Computed values

[PET-OMAD-S (machine-learned potential)] Hf2N2SnTiZn2 [Amm2]: Voigt–Reuss–Hill shear modulus = 49.58 GPa, Young's modulus (Voigt–Reuss–Hill average) = 129.4 GPa, highest phonon frequency at q = 0 for the cell used in the calculation = 457.8 cm^-1, Poisson's ratio νH in the Hill approximation = 0.305, longitudinal wave speed cL in a polycrystal = 4.247 km s⁻¹, polycrystalline shear wave velocity = 2.251 km s⁻¹
[EAM (force field)] CoCu10PdPt2 [Pm]: Voigt–Reuss–Hill shear modulus = 39.45 GPa, Young's modulus (Voigt–Reuss–Hill average) = 107.8 GPa, highest phonon frequency at q = 0 for the cell used in the calculation = 269.9 cm^-1, excess enthalpy over a mechanical mixture of R3m CoPtCu5 and R3m PdPtCu5 = -0.835 meV per atom, Poisson's ratio νH in the Hill approximation = 0.367, longitudinal wave speed cL in a polycrystal = 4.049 km s⁻¹